DFT results

cobalt indium oxide (Co$_3$In$_2$O$_8$) (C2/m, monoclinic), (100) surface plane, outermost layer In, subsurface 4 O by r²SCAN → surface formation energy 1.45 J/m2
Si(S$_{1-x}$Se$_x$)$_2$ (x = 0.25) (Ibam, orthorhombic), random substitutional alloy by r2SCAN+rVV10 → formation energy per atom -0.68 eV atom⁻¹
MnCrF4 (P21/c), (001) surface, ending in F over F and MnCr, from the bulk band edges by HSE → E$_{vac}$ − E$_{VBM}$ 5.83 eV
tetragonal LaVO4 (I41/amd), Zr on La's site by HSE (remark: further charges may be stable) → donor level (+1/0) above E$_v$ 3.69 eV, donor level (+1/0) below E$_c$ 0.90 eV
YAgBi2 (P4/nmm), (101) surface, ending in Bi over AgBi by r2SCAN+rVV10 → surface formation energy 0.90 J/m2
wurtzite MgTe (P6$_3$mc, hexagonal), interstitial tellurium (Te$_{\mathrm{i}}$) by DD-RSH-CAM → double donor level (+2/+1) above E$_v$ 0.77 eV, double donor level (+2/+1) below E$_c$ 3.31 eV, donor level (+1/0) above E$_v$ 0.86 eV, donor level (+1/0) below E$_c$ 3.21 eV, transition level (0/-2) above E$_v$ 2.78 eV, transition level (0/-2) below E$_c$ 1.29 eV
Sr-Au-Sn compound SrAu$_2$Sn$_2$ (P4/nmm, tetragonal), (100) surface plane, outermost layer SrAu$_2$Sn$_2$, subsurface SrAu$_2$Sn$_2$ by r²SCAN → outward relaxation of surface Sr atoms relative to the slab center -0.23 angstrom, outward relaxation of surface Au atoms relative to the slab center -0.16 angstrom
antiperovskite Mn$_3$SnN, (110) surface plane, outermost layer half a layer of Mn, subsurface MnSnN by r²SCAN → surface formation energy 1.18 J/m2